First-principles data

When Ni$_3$Ag$_3$Sn$_2$ (Pmm2) is calculated with r2SCAN+rVV10, the N(E) within ~0.4 eV of E$_F$ is 0.573 states/eV per atom.